{"compound": "Cu", "space_group": "Fm3̄m", "system": "(111) cleavage through a layer of substitutional W on Cu sites, tungsten sheet concentration 4.52/nm², equivalent to 1 in every 4 primitive planar cells, neutral supercell, split at an interlayer distance of 2.06 Å", "method": "r2SCAN", "rigid separation energy (at a rigid opening of 0.25 Å) [J/m²]": 0.304, "rigid separation energy (at a rigid opening of 0.45 Å) [J/m²]": 0.765, "rigid separation energy (at a rigid opening of 0.49 Å) [J/m²]": 0.862, "rigid separation energy (at a rigid opening of 0.65 Å) [J/m²]": 1.249, "rigid separation energy (at a rigid opening of 0.9 Å) [J/m²]": 1.791, "rigid separation energy (at a rigid opening of 1.4 Å) [J/m²]": 2.559}
{"compound": "Al", "space_group": "Fm-3m", "system": "cleavage through a sheet of Ca on Al sites in the (111) plane, 3.63 Ca per nm² or 1 per 4 primitive cells of the plane, neutral cell, cut between atomic planes 2.30 Å apart", "method": "r2SCAN", "rigid separation energy (at a rigid opening of 0.25 Å) [J/m²]": 0.131, "rigid separation energy (at a rigid opening of 0.45 Å) [J/m²]": 0.345, "rigid separation energy (at a rigid opening of 0.49 Å) [J/m²]": 0.391, "rigid separation energy (at a rigid opening of 0.65 Å) [J/m²]": 0.573, "rigid separation energy (at a rigid opening of 0.9 Å) [J/m²]": 0.827, "rigid separation energy (at a rigid opening of 1.4 Å) [J/m²]": 1.197}
{"compound": "Si", "space_group": "Fd3̄m", "system": "(100) cleavage through a layer of substitutional P on Si sites, phosphorus sheet concentration 1.69/nm², equivalent to 1 in every 4 primitive planar cells, neutral supercell, split at an interlayer distance of 1.36 Å", "method": "r2SCAN", "rigid separation energy (at a rigid opening of 0.25 Å) [J/m²]": 0.248, "rigid separation energy (at a rigid opening of 0.45 Å) [J/m²]": 0.733, "rigid separation energy (at a rigid opening of 0.65 Å) [J/m²]": 1.357, "rigid separation energy (at a rigid opening of 0.9 Å) [J/m²]": 2.122, "rigid separation energy (at a rigid opening of 1.4 Å) [J/m²]": 3.205, "rigid separation energy (at a rigid opening of 2.2 Å) [J/m²]": 3.994}
{"compound": "Co", "space_group": "P63/mmc", "system": "cleavage through a sheet of interstitial N in the (0001) plane, 4.78 N per nm² or 1 per 4 primitive cells of the plane, neutral cell, cut between atomic planes 1.98 Å apart", "method": "PBEsol", "rigid separation energy (at a rigid opening of 2.2 Å) [J/m²]": 4.533, "rigid separation energy (rigidly separated, far apart) [J/m²]": 4.722}
{"compound": "Ru", "space_group": "P63/mmc", "system": "cleavage through a sheet of P on Ru sites in the (0001) plane, 3.95 P per nm² or 1 per 4 primitive cells of the plane, neutral cell, cut between atomic planes 2.13 Å apart", "method": "r2SCAN", "rigid separation energy (at a rigid opening of 2.2 Å) [J/m²]": 4.346, "rigid separation energy (rigidly separated, far apart) [J/m²]": 4.757}